formula	space group	system	theory	remark	highest zone-center phonon [cm⁻¹]
YAgSn<sub>2</sub>S<sub>4</sub>	No. 10	uniaxially strained by +1% along [001]	GGA-PBEsol	without LO-TO splitting	279
Co2GaAl	Fm-3m	-	GGA-PBEsol	without LO-TO splitting	343
Tl<sub>2</sub>O<sub>2</sub>ClI	No. 25	(001) plane strained biaxially by +1.2%	rVV10	without LO-TO splitting	489
Pd<sub>5</sub>In	No. 65	-	GGA-PBEsol	without LO-TO splitting	212